First-principles data

## MoReS4 (space group Pmma, #51), +1.5% uniaxial strain parallel to [010]
PBE+D3(BJ) results
unit cell dimension a: 12.01 angstrom
lattice parameter b: 3.157 angstrom
lattice constant c: 5.427 angstrom
theoretical density: 6.626 g/cm3
mean nearest-neighbour (NN) spacing: 2.387 angstrom
shortest S nearest-neighbour distance: 2.369 angstrom

## InAlP2 (space group P-4m2)
PBEsol results
unit cell dimension a: 4.008 angstrom
lattice constant c: 5.662 angstrom
theoretical density: 3.721 g/cm3
mean nearest-neighbour (NN) spacing: 2.421 angstrom
shortest P nearest-neighbour distance: 2.386 angstrom
longest P–X distance (X = first-shell neighbor): 2.525 angstrom

## rhombohedral bismuth (space group R-3m, #166), P = 4.5 GPa
PBE results
unit cell dimension a: 4.489 angstrom
lattice constant c: 11.34 angstrom
theoretical density: 10.52 g/cm3
mean nearest-neighbour (NN) spacing: 3.071 angstrom
shortest Bi nearest-neighbour distance: 3.071 angstrom
longest Bi–X distance (X = first-shell neighbor): 3.071 angstrom
expt.: Bi (R-3m) at ambient pressure: density = 9.78 g/cm³; Bi (trigonal, R-3m) at ambient pressure: a = 4.55, c = 11.86 Å

## IrCuF8 (space group Imm2, #44), -2.25% uniaxial strain parallel to [100]
PBEsol results
unit cell dimension a: 6.256 angstrom
lattice parameter b: 7.463 angstrom
lattice constant c: 5.646 angstrom
theoretical density: 5.136 g/cm3
mean nearest-neighbour (NN) spacing: 1.839 angstrom
shortest Ir nearest-neighbour distance: 1.860 angstrom